Computed values

evGW0@PBEsol predicts that tetragonal Rb2CuAuCl2Br4 (No. 139) (at 1.5 GPa) (remark: doubtful) has a theoretical smallest direct gap of 0.863 eV.
SevenNet-l3i5 (machine-learned potential) gives trigonal PbHgS2 (No. 156) (at 2 GPa) a volume of 29.8 Å³ per atom.
rVV10 gives rhombohedral NbSnPtSe6 (No. 146) a formation energy of -0.41 eV per atom.
rev-vdW-DF2 gives CaAu2GeS2Se2 (C2) (+1.2% biaxial strain in the (100) plane) a volume of 24.8 Å³ per atom.